Calculated properties

r2SCAN gives a (001)-oriented surface of W2Mo (space group I4/mmm) (14.2 Å film) a near-Fermi-level density of states (DOS, window half-width ≈ 0.2 eV) of 0.785 states/eV per atom. PBEsol predicts that ordered Sn0.5Ge0.5S0.5Se0.5 (space group R3m) has a length of lattice vector a of 3.982 angstrom and a lattice parameter c of 19.91 angstrom. PBEsol predicts that TiV2NbSi4 (space group Pmm2) has a cell volume per atom of 14.1 Å3/atom. r²SCAN+D3(BJ) gives the (110) surface of zinc-blende CuCl (space group F-43m) (9.4 Å film) an electron affinity of 3.96 eV. LDA predicts that AlIn (space group P4/mmm) (remark: doubtful) has a near-Fermi-level density of states (DOS, window half-width ≈ 0.4 eV) of 0.420 states/eV per atom. PBEsol predicts that the neutral copper interstitial in Si5C (space group I-4m2) (30-atom cell) has a near-Fermi-level density of states (DOS, window half-width ≈ 0.4 eV) of 0.160 states/eV per atom. PBE+D3(BJ) predicts that CdZnSiO4 (space group Imma) has a harmonic mean of the directional hole effective masses of 1.065 m_0. r2SCAN gives 3R-CaSi2 (space group R-3m) a near-Fermi-level density of states (DOS, window half-width ≈ 0.2 eV) of 0.238 states/eV per atom and a mean magnitude of the group velocity on the Fermi surface of 3.892 10⁵ m/s. PET-OMat-S (machine-learned potential) gives the (110) surface of tetragonal SiS2 (space group I-42d) (11.4 Å film) a surface energy per unit area of 0.56 J/m². LDA predicts that Ti2Nb2CN3 (space group I4/mmm) has a near-Fermi-level density of states (DOS, window half-width ≈ 0.4 eV) of 0.425 states/eV per atom. LDA gives MnP-type NiSi a near-Fermi-level density of states (DOS, window half-width ≈ 0.2 eV) of 0.284 states/eV per atom. PBE+D3(BJ) predicts that a neutral vacant tungsten site (site 1 of 2) in ordered W0.5Mo0.5S1.75Te0.25 (space group P3m1) (36-atom cell) has a calculated widest DOS gap near the Fermi level E_F of 0.371 eV and a calculated highest occupied to lowest unoccupied eigenvalue gap of 0.371 eV.